An O atom (bonded to 2 In and 1 Zn; to 3 In and 1 Zn without the defect; 2.50 Å from the defect) at an O vacancy (charge +2; the missing O was bonded to 2 In and 1 Ga; nearest metals In at 2.3 Å, In at 2.4 Å, Ga at 2.6 Å, Zn at 3.4 Å and Ga at 3.5 Å) in amorphous In-Ga-Zn oxide (In:Ga:Zn = 3:1:2) was studied in LAK on r2SCAN geometries (remark: such values missed their lab check; a learned potential made the glass), where its ¹⁷O quadrupolar coupling constant C_Q equals 4.59 MHz.